Calculated properties

The (11-20) surface of Ga3PAs2 (P3m1) (5.9 Å film) was studied in GGA-PBEsol, where its valence band maximum below the vacuum level equals 5.13 eV.